Simulation summary

* one K atom on free-standing pristine hexagonal bilayer SiO2, where it lands, in a periodic sheet of 84 atoms: r2SCAN+rVV10 E$_{HOMO}$ vs. vacuum level on the side with the atom -2.12 eV, LUMO energy relative to the vacuum level on the atom's side -1.97 eV
* one Nb atom on free-standing monolayer 1H-WS2 with one S vacancy in the upper face, where it lands from above, in a periodic sheet of 80 atoms: r2SCAN+rVV10 E$_{HOMO}$ vs. vacuum level on the side with the atom -4.76 eV, LUMO energy relative to the vacuum level on the atom's side -3.84 eV
* one Au atom on free-standing monolayer 1H-WS2 with two S vacancies, one in each face and as close as they can be, where it lands, in a periodic sheet of 79 atoms: HSE06+rVV10 on r2SCAN+rVV10 geometries E$_{HOMO}$ vs. vacuum level on the side with the atom -5.01 eV, LUMO energy relative to the vacuum level on the atom's side -4.10 eV
* one Li atom on free-standing pristine monolayer h-BN, where it lands, in a periodic sheet of 72 atoms: r2SCAN+rVV10 E$_{HOMO}$ vs. vacuum level on the side with the atom -2.93 eV, LUMO energy relative to the vacuum level on the atom's side -1.73 eV
* one Bi atom on free-standing single-layer 1H-MoS$_{2}$ with a lone substitutional Nb on one Mo position, adatom binding site, substrate supercell of 81 atoms: HSE06+rVV10 on r2SCAN+rVV10 geometries E$_{HOMO}$ vs. vacuum level on the side with the atom -5.82 eV, LUMO energy relative to the vacuum level on the atom's side -4.29 eV
* single Sb atom on freestanding 1T-HfS$_{2}$ monolayer with one S vacancy in the top S layer, deposited from above, final relaxed position, 47 atoms in the periodic sheet: r2SCAN+rVV10 E$_{HOMO}$ vs. vacuum level on the side with the atom -5.79 eV, LUMO energy relative to the vacuum level on the atom's side -5.36 eV
* isolated Mg atom on a suspended pristine 1T-HfS$_{2}$ monolayer, adatom binding site, substrate supercell of 48 atoms: HSE06+rVV10 on r2SCAN+rVV10 geometries (remark: the spin state depends on the k-mesh) E$_{HOMO}$ vs. vacuum level on the side with the atom -4.51 eV, LUMO energy relative to the vacuum level on the atom's side -4.26 eV
* free-standing monolayer InSe with one Se vacancy in the upper face, 63-atom periodic supercell: r2SCAN+rVV10 highest filled level relative to the vacuum (upper face) -5.92 eV, lowest empty level relative to the vacuum (upper face) -4.20 eV
* GaS monolayer, free-standing, with one top-side S point vacancy and one Rh atom, deposited from above, final relaxed position, 63 atoms in the periodic sheet: HSE06+rVV10 on r2SCAN+rVV10 geometries E$_{HOMO}$ vs. vacuum level on the side with the atom -6.41 eV, LUMO energy relative to the vacuum level on the atom's side -5.12 eV
* isolated Mn atom on a suspended pristine 1T-ZrS$_{2}$ monolayer, adatom binding site, substrate supercell of 48 atoms: r2SCAN+rVV10 E$_{HOMO}$ vs. vacuum level on the side with the atom -5.22 eV, LUMO energy relative to the vacuum level on the atom's side -4.98 eV
* single Ca atom on free-standing monolayer 1H-MoS$_{2}$ with a V_MoS3 vacancy complex (one Mo and three neighbouring S, cut from the upper face), deposited from above, final relaxed position, 77 atoms in the periodic sheet: HSE06+rVV10 on r2SCAN+rVV10 geometries E$_{HOMO}$ vs. vacuum level on the side with the atom -5.83 eV, LUMO energy relative to the vacuum level on the atom's side -4.79 eV
* one W adatom on freestanding perfect 1H-WSe$_{2}$ monolayer with the in-plane lattice expanded by 4% biaxially, adatom binding site, substrate supercell of 81 atoms: r2SCAN+rVV10 E$_{HOMO}$ vs. vacuum level on the side with the atom -4.66 eV, LUMO energy relative to the vacuum level on the atom's side -4.37 eV
* isolated Mn atom on substrate-free 1T-HfSe$_{2}$ single layer with a cross-layer Se vacancy pair on nearest-neighbour top and bottom sites, adatom binding site, substrate supercell of 46 atoms: r2SCAN+rVV10 E$_{HOMO}$ vs. vacuum level on the side with the atom -4.76 eV, LUMO energy relative to the vacuum level on the atom's side -4.65 eV
* single Nb atom on S-deficient freestanding monolayer 1H-MoS$_{2}$, one S atom removed from the top surface, deposited from above, final relaxed position, 80 atoms in the periodic sheet: r2SCAN+rVV10 E$_{HOMO}$ vs. vacuum level on the side with the atom -4.96 eV, LUMO energy relative to the vacuum level on the atom's side -4.16 eV
* one Co atom on free-standing monolayer h-BN with a single B vacancy, where it lands, in a periodic sheet of 71 atoms: HSE06+rVV10 on r2SCAN+rVV10 geometries E$_{HOMO}$ vs. vacuum level on the side with the atom -6.26 eV, LUMO energy relative to the vacuum level on the atom's side -2.65 eV
* one Ag atom adsorbed on 4% biaxially tensile-strained free-standing pristine monolayer h-BN, adatom binding site, substrate supercell of 72 atoms: HSE06+rVV10 on r2SCAN+rVV10 geometries E$_{HOMO}$ vs. vacuum level on the side with the atom -4.52 eV, LUMO energy relative to the vacuum level on the atom's side -2.99 eV
* one Pb atom on free-standing monolayer 1H-WSe2 with two Se vacancies, one in each face and as close as they can be, where it lands, in a periodic sheet of 79 atoms: HSE06+rVV10 on r2SCAN+rVV10 geometries E$_{HOMO}$ vs. vacuum level on the side with the atom -4.95 eV, LUMO energy relative to the vacuum level on the atom's side -3.99 eV
* one Sb atom on a free-standing trigonal-prismatic (1H) MoSe$_{2}$ monolayer with two adjacent Se top-bottom pairs missing, adatom binding site, substrate supercell of 77 atoms: r2SCAN+rVV10 E$_{HOMO}$ vs. vacuum level on the side with the atom -5.32 eV, LUMO energy relative to the vacuum level on the atom's side -4.92 eV
* single Cr atom on Se-deficient freestanding monolayer 1H-MoSe$_{2}$, one Se atom removed from the top surface, deposited from above, final relaxed position, 80 atoms in the periodic sheet: r2SCAN+rVV10 E$_{HOMO}$ vs. vacuum level on the side with the atom -5.06 eV, LUMO energy relative to the vacuum level on the atom's side -4.50 eV
* single Sn atom on free-standing monolayer 1H-WSe$_{2}$ with a V_WSe6 vacancy complex (one W and its six Se neighbours missing), adatom binding site, substrate supercell of 74 atoms: HSE06+rVV10 on r2SCAN+rVV10 geometries E$_{HOMO}$ vs. vacuum level on the side with the atom -5.56 eV, LUMO energy relative to the vacuum level on the atom's side -4.88 eV
* one Ru atom adsorbed on 6% biaxially tensile-strained free-standing pristine monolayer h-BN, adatom binding site, substrate supercell of 72 atoms: HSE06+rVV10 on r2SCAN+rVV10 geometries E$_{HOMO}$ vs. vacuum level on the side with the atom -5.12 eV, LUMO energy relative to the vacuum level on the atom's side -2.57 eV
* isolated Ta atom on a suspended pristine 1T-SnS$_{2}$ monolayer, adatom binding site, substrate supercell of 48 atoms: HSE06+rVV10 on r2SCAN+rVV10 geometries E$_{HOMO}$ vs. vacuum level on the side with the atom -6.62 eV, LUMO energy relative to the vacuum level on the atom's side -5.33 eV
* one Co atom on free-standing monolayer 1T-SnS2 with one S vacancy in the upper face, where it lands from above, in a periodic sheet of 47 atoms: HSE06+rVV10 on r2SCAN+rVV10 geometries E$_{HOMO}$ vs. vacuum level on the side with the atom -6.36 eV, LUMO energy relative to the vacuum level on the atom's side -5.01 eV
* one Ru atom on free-standing monolayer 1T-PtSe2 with two Se vacancies, one in each face and as close as they can be, where it lands, in a periodic sheet of 46 atoms: HSE06+rVV10 on r2SCAN+rVV10 geometries E$_{HOMO}$ vs. vacuum level on the side with the atom -5.67 eV, LUMO energy relative to the vacuum level on the atom's side -4.54 eV
* free-standing monolayer 1H-MoS2 with one Mo vacancy, 80-atom periodic supercell: r2SCAN+rVV10 HOMO energy relative to the vacuum level -5.96 eV, bottom empty electronic level, measured from the vacuum level -5.46 eV
* one W atom on free-standing monolayer InSe with one Se vacancy in the upper face, where it lands from above, in a periodic sheet of 63 atoms: r2SCAN+rVV10 E$_{HOMO}$ vs. vacuum level on the side with the atom -5.52 eV, LUMO energy relative to the vacuum level on the atom's side -4.60 eV
* Rh single atom on a free-standing 1H-MoS$_{2}$ monolayer with a single O-for-S substitution in the top S layer, deposited from above, final relaxed position, 81 atoms in the periodic sheet: HSE06+rVV10 on r2SCAN+rVV10 geometries E$_{HOMO}$ vs. vacuum level on the side with the atom -5.52 eV, LUMO energy relative to the vacuum level on the atom's side -4.12 eV
* isolated Zr atom on free-standing monolayer h-BN with a tetravacancy (one N and its 3 neighbours removed) whose 6 rim sites are occupied by O, adatom binding site, substrate supercell of 68 atoms: r2SCAN+rVV10 E$_{HOMO}$ vs. vacuum level on the side with the atom -2.03 eV, LUMO energy relative to the vacuum level on the atom's side -1.62 eV
* Mo adatom on free-standing single-layer 1H-MoS$_{2}$ under 6% biaxial tensile strain, with one S vacancy in the top face and one in the bottom face as close as possible, adatom binding site, substrate supercell of 79 atoms: r2SCAN+rVV10 (remark: the spin state depends on the k-mesh) E$_{HOMO}$ vs. vacuum level on the side with the atom -5.51 eV, LUMO energy relative to the vacuum level on the atom's side -5.28 eV
* Zn single atom on a free-standing 1H-WS$_{2}$ monolayer with a single O-for-S substitution in the top S layer, deposited from above, final relaxed position, 81 atoms in the periodic sheet: HSE06+rVV10 on r2SCAN+rVV10 geometries E$_{HOMO}$ vs. vacuum level on the side with the atom -5.79 eV, LUMO energy relative to the vacuum level on the atom's side -3.94 eV
* single Ta atom on unsupported 1H-phase WS$_{2}$ monolayer with one W atom removed, adatom binding site, substrate supercell of 80 atoms: r2SCAN+rVV10 E$_{HOMO}$ vs. vacuum level on the side with the atom -5.91 eV, LUMO energy relative to the vacuum level on the atom's side -5.76 eV
* Mo (single atom) / free-standing 1L h-BN with one V_N, deposited from above, final relaxed position, 71 atoms in the periodic sheet: r2SCAN+rVV10 E$_{HOMO}$ vs. vacuum level on the side with the atom -4.41 eV, LUMO energy relative to the vacuum level on the atom's side -2.68 eV